DFT results

- baddeleyite-type hafnium dioxide, (010) slab, 5.2 Å thick film: MACE-MPA-0 (machine-learned potential) (remark: doubtful: the cell's symmetry or starting geometry may have kept it from a lower structure) specific surface energy 2.4 J m⁻²
- ordered Hf<sub>0.5</sub>Zr<sub>0.5</sub>O<sub>2</sub> (space group P2<sub>1</sub>/c, No. 14), (001) slab, 5.4 Å thick film: vdW-DF2 (remark: doubtful: it includes the strain energy of another functional's geometry) specific surface energy 1.4 J m⁻²
- intermetallic Fe<sub>5</sub>Ni (space group R-3m, No. 166), (11-20) slab, 5.8 Å thick film: MEAM (force field) specific surface energy 1.5 J m⁻²
- ordered ZnS<sub>0.6</sub>Se<sub>0.4</sub> (space group R3m, No. 160), (11-20) slab, 3.9 Å thick film: PBE+D3 (remark: doubtful: it includes the strain energy of another functional's geometry) specific surface energy 0.6 J m⁻²
- indium gallium sulfide InGaS<sub>3</sub> (space group R32, No. 155), (10-10) slab, 3.7 Å thick film: PET-MAD-S 1.6 (machine-learned potential) specific surface energy 0.1 J m⁻²
- tungsten molybdenum silicide W<sub>2</sub>MoSi<sub>6</sub> (space group C2/m, No. 12), (100) slab, 11.7 Å thick film: PET-OMat-S (machine-learned potential) specific surface energy 2.2 J m⁻²
- lithium germanide LiGe (space group I4<sub>1</sub>/a, No. 88), (110) slab, 3.5 Å thick film: GGA-PBE specific surface energy 0.5 J m⁻²
- millerite (NiS) (space group R3m), (11-20) surface, 4.7 Å film: optB86b-vdW (remark: doubtful: it includes the strain energy of another functional's geometry) specific surface energy 1.0 J m⁻²
- ordered In<sub>0.5</sub>Ga<sub>0.5</sub>P<sub>0.5</sub>As<sub>0.5</sub> (space group Cm, No. 8), (010) slab, 6.2 Å thick film: PET-OMat-S (machine-learned potential) specific surface energy 0.6 J m⁻²
- MoSi<sub>3</sub>C<sub>4</sub> (space group P3m1, No. 156), (11-20) slab, 7.7 Å thick film: r²SCAN (remark: doubtful: it includes the strain energy of another functional's geometry) specific surface energy 2.4 J m⁻²
- intermetallic FeCoNi<sub>2</sub> (space group Pmmm, No. 47), (110) slab, 8.0 Å thick film: GGA-PBEsol specific surface energy 2.4 J m⁻²
- intermetallic ZrGa<sub>3</sub> (space group I4/mmm, No. 139), (100) slab, 5.9 Å thick film: r²SCAN (remark: doubtful: it includes the strain energy of another functional's geometry) specific surface energy 1.6 J m⁻²
- SnS<sub>2</sub> (tin(IV) sulfide) (space group Fd-3m, No. 227), (001) slab, 5.3 Å thick film: GGA-PBE specific surface energy 0.3 J m⁻²
- perovskite yttrium orthochromite, (100) slab, 11.1 Å thick film: GGA-PBEsol (remark: not the ground state) specific surface energy 1.6 J m⁻²
- ordered Sn<sub>0.5</sub>Si<sub>0.5</sub>O<sub>2</sub> (space group Cmmm, No. 65), (010) slab, 6.4 Å thick film: PW91 (remark: doubtful: it includes the strain energy of another functional's geometry) specific surface energy 0.9 J m⁻²
- RbPbI<sub>3</sub> (rubidium lead triiodide) (space group Pnma, No. 62), (010) slab, 4.7 Å thick film: GGA-PBEsol specific surface energy 0.1 J m⁻²
- L10 AuCu, (110) slab, 8.1 Å thick film: EAM (force field) specific surface energy 1.4 J m⁻²
- rhenium nitride Re<sub>3</sub>N (space group P-6m2, No. 187), (11-20) slab, 7.0 Å thick film: LDA (remark: doubtful: it includes the strain energy of another functional's geometry) specific surface energy 4.2 J m⁻²
- Ir3Rh (space group C2/m), (010) surface, 5.4 Å film: PET-OMat-S (machine-learned potential) specific surface energy 2.8 J m⁻²
- manganese iron telluride MnFeTe<sub>2</sub> (space group P-3m1, No. 164), (10-10) slab, 7.2 Å thick film: LDA (remark: doubtful: it includes the strain energy of another functional's geometry) specific surface energy 0.9 J m⁻²
- epsilon-Au<sub>3</sub>In, (100) slab, 9.4 Å thick film: GGA-PBEsol specific surface energy 0.9 J m⁻²
- KNa<sub>2</sub>SbS<sub>4</sub> (space group I-42m, No. 121), (001) slab, 7.8 Å thick film: GGA-PBE (remark: doubtful: it includes the strain energy of another functional's geometry) specific surface energy 0.2 J m⁻²
- SnO2 (space group P3121), (0001) surface, 6.3 Å film: GGA-PBEsol specific surface energy 0.8 J m⁻²
- intermetallic Hf<sub>2</sub>RuNi (space group P4/mmm, No. 123), (110) slab, 4.5 Å thick film: GGA-PBEsol (remark: doubtful: it includes the strain energy of another functional's geometry) specific surface energy 2.1 J m⁻²